Simulation summary

## Si7C(100) surface [I-42m], slab thickness = 5.2 Å
TASK results
valence band maximum below the vacuum level: 4.38 eV

## Cd3ZnSTe3 [R3m], (11-20) surface, 11.0 Å film
r²SCAN results
valence band maximum below the vacuum level: 5.59 eV

## lithium beryllium nitride LiBeN [P21/c], (001) surface plane, slab thickness = 9.4 Å
PBEsol+D3(BJ) results
valence band maximum below the vacuum level: 5.11 eV

## GaAl3N2P2(010) surface [Cm], slab thickness = 6.9 Å
MS-PBEl results
valence band maximum below the vacuum level: 5.31 eV

## ordered SnS0.2Se0.8(100) surface [C2/m], slab thickness = 12.1 Å
MS-PBEl results
remark: doubtful: the cells may differ in a second way, such as a distortion that only some of them made, so their differences needn't come from the stated change
valence band maximum below the vacuum level: 4.75 eV

## ZrBrCl, neutral Br-on-Cl antisite defect in a sheet, 36-atom host supercell
HISS results
valence band maximum below the vacuum level: 4.94 eV

## LaRuSbO6(11-20) surface [P312], slab thickness = 10.5 Å
HSE results
valence band maximum below the vacuum level: 5.94 eV

## Mg2Cd3STe4 [R3m], (11-20) surface, 8.9 Å film
HISS results
valence band maximum below the vacuum level: 6.25 eV

## Mo3S3SeTe2 [Cm], 2D sheet, 1-layer slab
rVV10 results
remark: doubtful
valence band maximum below the vacuum level: 5.00 eV

## CsKNa2Te2 [P-3m1], (10-10) surface, 9.3 Å film
HSE results
valence band maximum below the vacuum level: 4.27 eV

## orthorhombic beryllium silicon nitride(010) surface, slab thickness = 11.5 Å
HLE17 results
valence band maximum below the vacuum level: 7.66 eV

## Cd2GeSe4(101) surface [I-42m], slab thickness = 21.0 Å
HISS results
valence band maximum below the vacuum level: 6.81 eV

## Tl4InI5, (010) film, about 10 Å thick, with Ag for the outermost In
GGA-PBEsol results
valence band maximum below the vacuum level: 5.12 eV

## CsHg2GaSe4 [I222], (001) surface, 13.7 Å film
r2SCAN+SOC results
valence band maximum below the vacuum level: 5.74 eV

## francium lithium arsenide FrLi2As [Pmmn], (010) surface plane, slab thickness = 14.1 Å
GGA-PBEsol results
valence band maximum below the vacuum level: 2.73 eV

## Ag4TeO5(001) surface [I4/m], slab thickness = 3.9 Å
r2SCAN+SOC results
valence band maximum below the vacuum level: 6.02 eV

## hafnium tin platinum sulfide HfSnPtS6 [P312], 2D sheet, 1-layer slab
LDA results
valence band maximum below the vacuum level: 6.72 eV

## magnesium cyanamide, (11-20)-oriented slab, thickness ~8 Å, Ba replacing the outermost Mg atoms
HISS+SOC results
valence band maximum below the vacuum level: 3.48 eV

## thallium hafnium selenide Tl2HfSe3 [P21/m], (010) surface plane, slab thickness = 5.9 Å
HSE results
valence band maximum below the vacuum level: 5.67 eV

## InGaTe2 [P3m1], sheet, 1 layer
HSE06+D3 results
remark: doubtful
valence band maximum below the vacuum level: 5.75 eV

## InAlPSb [P3m1], (11-20) surface, 8.5 Å film
GGA-PBEsol results
valence band maximum below the vacuum level: 5.15 eV

## RhAl3S6 [R-3], (11-20) surface, 6.0 Å film
HSE results
valence band maximum below the vacuum level: 6.64 eV

## ordered Si0.5Ge0.5(010) surface [Pnnm], H-terminated 11.8 Å slab
LDA results
valence band maximum below the vacuum level: 4.44 eV

## gallium aluminum arsenide GaAl2As3 [Pmn21], (100) surface plane, slab thickness = 10.0 Å
HSE results
valence band maximum below the vacuum level: 5.66 eV